Calculated properties

BiAl2SbO8 (space group Cmmm, orthorhombic)
functional: r²SCAN+rVV10
electron effective mass m*: 0.24 mₑ

KIrS2 (potassium iridium sulfide) (space group P-3m1, trigonal)
functional: DFT (r2SCAN)
electron effective mass m*: 0.45 mₑ

Lu2S2Te (space group Immm)
functional: DFT (LDA)
electron effective mass m*: 0.32 mₑ

SrTlO2Br (space group P21/m)
functional: DFT (r2SCAN)
electron effective mass m*: 0.58 mₑ

Na4Sr2Se3S (space group Cm, monoclinic)
functional: DFT (r2SCAN)
electron effective mass m*: 0.26 mₑ

Li2CaBr4 (lithium calcium bromide) (space group C2/m, monoclinic)
functional: LAK
electron effective mass m*: 0.40 mₑ

HgCd4S2Se3 (space group Cm, monoclinic)
functional: DFT-PBEsol
electron effective mass m*: 0.04 mₑ

Zn3Mg3Hg2Cd2Se10 (space group Pm, monoclinic)
functional: mTASK
electron effective mass m*: 0.19 mₑ

Ca2MgWN4 (space group Pmn21)
functional: optB86b-vdW
electron effective mass m*: 1.29 mₑ

Ga2In6TeSe7 (space group Cm, monoclinic)
functional: TM
electron effective mass m*: 0.13 mₑ

AlGaB2P4 (space group Cm, monoclinic)
functional: r²SCAN+D3(BJ)-ATM
electron effective mass m*: 0.37 mₑ

ScZrTaO6 (scandium zirconium tantalum oxide) (space group P42nm, tetragonal)
functional: DFT-PBEsol
electron effective mass m*: 1.37 mₑ